Calculations on a surface Si atom (bonded to 3 Si, and to B of the adsorbate; 0.3 Å below the adsorbate-free surface's top heavy atom) beside intact adsorbed BH3 on pristine p(2×2)-reconstructed Si(100) with buckled dimers (adsorption density 0.85 nm⁻²) with r²SCAN ΔSCF on r²SCAN+rVV10 geometries (remark: its lab check passed, but had no case like this; partly dissociated, with a bond stretched by over 18%) yield a core-level Si 2p3/2 binding energy (from the vacuum level of the adsorbate-free surface, calibrated to one measured line) of 104.05 eV, a core-level Si 2p3/2 binding-energy shift (relative to the substrate's own line) of -0.19 eV, an initial-state part of the Si 2p3/2 shift (relative to the substrate's own line) of -0.28 eV and a final-state (screening) part of the Si 2p3/2 shift (relative to the substrate's own line) of 0.09 eV.